{"compound": "H-transfer step from adsorbed CH3NH to the W(110) surface, CH3NH* → CH3N* + H*", "method": "optB88-vdW//rev-vdW-DF2", "remark": "not checked against measurements", "reaction energy (each species adsorbed separately) [eV]": -1.06}
{"compound": "the reaction Ru(PhEt)(chd)* + O* → Ru(chd)* + cyclo[C(CH2CH3)CH(O)CHCHCHCH]* on Ru(10-15)", "system": "PhEt: ethylbenzene, chd: 1,3-cyclohexadiene", "method": "optB88-vdW//rev-vdW-DF2", "remark": "this method puts whole depositions too far uphill; a bond is so stretched that an adsorbate may be little more than its pieces", "reaction energy (each species adsorbed separately) [eV]": 0.85}
{"compound": "Mo(NH)I2* → MoNI2* + H* on the Mo/N-terminated β-Mo2N(001) surface", "method": "optB88-vdW//rev-vdW-DF2", "remark": "this method puts whole depositions too far uphill; the program warned about an electronic state", "reaction energy (each species adsorbed separately) [eV]": 0.04}
{"compound": "a-WO3 with 4.1 OH/nm² (W native oxide model)", "system": "reaction O-H* + Ru(cymene)(chd) → O-Ru(chd)(cymene·H)* (Ru(cymene)(chd) = (1,3-cyclohexadiene)(p-cymene)ruthenium), simulation cell cross-section 1.46 nm²", "method": "optB88-vdW//r²SCAN+rVV10", "remark": "not checked against measurements; one patch of a glass that a learned potential made", "reaction energy (from the separated reactants to the adsorbed products) [eV]": -1.53}
{"compound": "amorphous Al2O3 surface with an OH density of 7.2 nm⁻²", "system": "reaction MoCl5 → MoCl4* + Cl* at a full inhibitor layer of butylphosphonic acid (bound by BuPO3H2 + OH* → PC4H10O3* + H2O; 5.4 per nm²), less one molecule per cell,, simulation cell cross-section 1.11 nm²", "method": "r²SCAN+rVV10", "remark": "not checked against measurements; a surface atom is drawn up, over an unknown barrier; one patch of a glass that a learned potential made; the reference layer relaxed to a lower form; the slab has a lower form", "reaction energy (from the separated reactants to the adsorbed products) [eV]": -1.04}
{"compound": "reaction RhCp(CO)* → Rh(Cp)* + CO* on Al/Rh-terminated RhAl(110)", "method": "optB88-vdW//rev-vdW-DF2", "remark": "this method puts whole depositions too far uphill", "reaction energy (each species adsorbed separately) [eV]": -0.05}
{"compound": "decomposition of chemisorbed or physisorbed CH3CHO to surface-bound CH3CO and H on Al/Co-terminated CoAl(110)", "method": "r²SCAN+rVV10//rev-vdW-DF2", "remark": "not checked against measurements; the slab's lower magnetic state isn't used", "reaction energy (each species adsorbed separately) [eV]": -0.60}
{"compound": "Al(CH3)2* + MoF5* → Al(CH3)2F* + MoF4* on Mo(110)", "method": "optB88-vdW//rev-vdW-DF2", "remark": "this method puts whole depositions too far uphill; a pose with a barely broken bond is lower", "reaction energy (each species adsorbed separately) [eV]": -1.07}
{"compound": "Si(111):H with one H per top Si", "system": "etch step (*Si)2SiCl2 + Cl(g) → (*Si)SiCl3 + *Si• (Cl• breaking the Si-Si back bond; once the site has reacted with 1 HCl), 1.15 nm^2 surface supercell", "method": "HSE06-D3(BJ)//r²SCAN+rVV10", "remark": "not checked against measurements; the path was followed in a higher electronic state; without the halogen atom's spin-orbit coupling", "reaction energy (from the separated reactants to the product) [eV]": -1.69}
{"compound": "cleavage of hydrogen from surface-bound CH2CHCCH, with CH2CHCC and H both staying adsorbed, on Al3Ta(110) terminated by aluminum", "method": "rev-vdW-DF2", "remark": "not checked against measurements", "reaction energy (each species adsorbed separately) [eV]": 0.33}
{"compound": "NH2/NH-terminated amorphous Si3N4 (4.3 NH2/nm², 4.3 NH/nm²)", "system": "reaction N-H* + PH2(tBu) → N-PH(tBu)* + H2 (PH2(tBu) = (tert-butyl)phosphine), simulation cell cross-section 1.16 nm²", "method": "HSE06-D3(BJ)//r²SCAN+rVV10", "remark": "not checked against measurements; its edge-sharing tetrahedra may be unusually reactive; one patch of a glass that a learned potential made; the slab has a lower form", "reaction energy (from the separated reactants to the adsorbed products) [eV]": -0.20, "reaction energy (from the separated reactants to the separated products) [eV]": -0.10, "desorption energy of the gaseous product [eV]": 0.10}
{"compound": "the reaction CH3NH* → CH3* + NH* on Si-terminated IrSi(011) (axes b < a < c)", "method": "RPBE//rev-vdW-DF2", "remark": "not checked against measurements", "reaction energy (each species adsorbed separately) [eV]": 0.45}
{"compound": "Pt(PF3)4* decomposition to Pt(PF3)3* + PF3* on an Si-terminated PtSi(011) slab with axes labelled so that b < a < c", "method": "optB88-vdW//rev-vdW-DF2", "remark": "this method puts whole depositions too far uphill", "reaction energy (each species adsorbed separately) [eV]": -0.74}
{"compound": "I-transfer step from adsorbed CH2CH2I to the Ir(111) surface, CH2CH2I* → C2H4* + I*", "method": "optB88-vdW//rev-vdW-DF2", "remark": "not checked against measurements", "reaction energy (each species adsorbed separately) [eV]": -1.37}
{"compound": "amorphous HfO2 surface with an OH density of 6.7 nm⁻²", "system": "reaction O-H* + HfCp(NMe2)3 → O-Hf(C5H5)(NMe2)2* + HNMe2 (HfCp(NMe2)3 = (cyclopentadienyl)tris(dimethylamido)hafnium) at a full inhibitor layer of acetic acid (bound by AcOH + OH* → C2H3O2* + H2O; 6.7 per nm²), less one molecule per cell,, simulation cell cross-section 1.19 nm²", "method": "ωB97M-V//r²SCAN+rVV10", "remark": "not checked against measurements; a surface atom is drawn up, over an unknown barrier; one patch of a glass that a learned potential made; other bonds change too; the separated products may be too high", "reaction energy (from the separated reactants to the separated products) [eV]": -0.20}
{"compound": "reaction Ni(CH3CH(CH3)NCHCHNC(CH3)CH3)(iPr-dad)* → Ni(iPr-dad)* + CH3CH(CH3)NCHCHNC(CH3)CH3* on Al/Ni-terminated NiAl(110)", "system": "iPr-dad: 1,4-diisopropyl-1,4-diazabutadiene", "method": "r²SCAN+rVV10//rev-vdW-DF2", "remark": "this method puts whole depositions too far uphill", "reaction energy (each species adsorbed separately) [eV]": -0.33}